{"formula": "cubic Co4 Hf3 In4 Ni4 Zr1", "sg": "P-43m", "xc": "r2SCAN+rVV10", "remark": "doubtful: it includes the strain energy of another functional's geometry", "ΔH_mix relative to HfCoNiIn (F-43m) and ZrCoNiIn (F-43m) [meV atom⁻¹]": 0.158}
{"formula": "cubic Co4 Hf1 In4 Ni4 Zr3", "sg": "P-43m", "xc": "LDA", "remark": "doubtful", "ΔH_mix relative to HfCoNiIn (F-43m) and ZrCoNiIn (F-43m) [meV atom⁻¹]": 0.047}